rock-salt MgSe (Fm-3m), -2% biaxial strain in the (001) plane by WC → calculated smallest direct gap 2.607 eV; vs experiment: unstrained MgSe (zinc blende, F-43m): band gap = 4.05 eV (300 K)